DFT results

## c-Si, manganese at a substitutional site, charge -2, spin 5/2, about Td symmetry, nucleus: Si with 3 Si at 2.33 Å and 1 Mn at 2.43 Å, 2.43 Å from the atom with the most spin, mean of 4 alike
DD-PBE0 on HSE06 geometries results
net spin on the atom (in its Voronoi cell): 0.050 electrons

## 4H-SiC, fluorine-oxygen pair (F(i)–O(i)), 4H polytype, charge 0, spin 1/2, about Cs symmetry, nucleus: Si with 4 C at 1.85 to 1.89 Å, 1.85 Å from the atom with the most spin, mean of 2 alike
DD-PBE0 on HSE06 geometries results
remark: this charge is never the stable one
net spin on the atom (in its Voronoi cell): 0.010 electrons

## m-HfO2, oxygen-site carbon, charge -1, spin 1/2, on the O site with 4 Hf at a mean 2.20 Å, about C1 symmetry, nucleus: Hf with 6 O at 2.05 to 2.29 Å and 1 C at 2.18 Å, 2.18 Å from the atom with the most spin
DD-PBE0 on HSE06 geometries results
remark: this charge is never the stable one
net spin on the atom (in its Voronoi cell): 0.018 electrons

## zinc-blende GaAs [F-43m], O on As's site next to a vacancy of Ga, charge -1, spin 1/2, about Cs symmetry, nucleus: Ga with 4 As at 2.43 to 2.48 Å, 2.43 Å from the atom with the most spin, mean of 2 alike
PBEsol on HSE06 geometries results
net spin on the atom (in its Voronoi cell): 0.010 electrons

## ZrHfO4 [Pc], hafnium-site antimony, polar orthorhombic phase, Hf and Zr in alternate (001) planes, charge -2, spin 1/2, about C1 symmetry, nucleus: Zr with 7 O at 2.08 to 2.29 Å, 3.33 Å from the atom with the most spin
PBEsol on HSE06 geometries results
remark: this charge is never the stable one; a lower, rearranged state exists
net spin on the atom (in its Voronoi cell): 0.227 electrons

## quartz (SiO2) [P3221], silicon-site scandium, charge 0, spin 1/2, about C1 symmetry, nucleus: Si with 4 O at 1.59 to 1.67 Å, 1.67 Å from the atom with the most spin
DD-PBE0 on HSE06 geometries results
remark: HSE06, which gave the structure, may spread the hole too far
net spin on the atom (in its Voronoi cell): -0.009 electrons

## beta-Si3N4 [P63/m], nitrogen-site phosphorus, charge -1, spin 1/2, on the N site with 3 Si at a mean 1.74 Å, about C1 symmetry, nucleus: Si with 4 N at 1.72 to 1.80 Å and 1 Si at 2.45 Å, 2.45 Å from the atom with the most spin
DD-PBE0 on HSE06 geometries results
remark: this charge is never the stable one
net spin on the atom (in its Voronoi cell): 0.182 electrons

## Si2N2O [Cmc21], carbon-vacancy pair (C(N)–Va(N)), charge +3, spin 1/2, about C1 symmetry, nucleus: Si with 1 O at 1.61 Å and 3 N at 1.71 to 1.74 Å, 4.43 Å from the atom with the most spin
DD-PBE0 on HSE06 geometries results
net spin on the atom (in its Voronoi cell): 0.002 electrons

## anatase TiO2, titanium-site iron, charge +2, spin 2, about Cs symmetry, nucleus: Fe with 6 O at 1.78 to 1.90 Å, part of the defect and with the most spin
HSE06 results
remark: a lower, rearranged state exists
net spin on the atom (in its Voronoi cell): 2.713 electrons
net s spin on the atom (in its PAW sphere): 0.011 electrons
net p spin on the atom (in its PAW sphere): 0.021 electrons
net d spin on the atom (in its PAW sphere): 2.657 electrons

## zinc-blende SiGe [F-43m], N on Si's site, an ordered alloy, charge 0, spin 1/2, about Td symmetry, nucleus: Ge with 4 Si at 2.40 to 2.41 Å, 7.05 Å from the atom with the most spin, mean of 12 alike
DD-PBE0 on HSE06 geometries results
net spin on the atom (in its Voronoi cell): 0.002 electrons

## ZnGaInO4 [P2/m], gallium-site manganese, Ga and Zn ordered in rows, charge +2, spin 1, about Cs symmetry, nucleus: Mn with 5 O at 1.67 to 2.09 Å, part of the defect and with the most spin
HSE06 results
net spin on the atom (in its Voronoi cell): 2.049 electrons
net s spin on the atom (in its PAW sphere): 0.012 electrons
net p spin on the atom (in its PAW sphere): 0.005 electrons
net d spin on the atom (in its PAW sphere): 2.017 electrons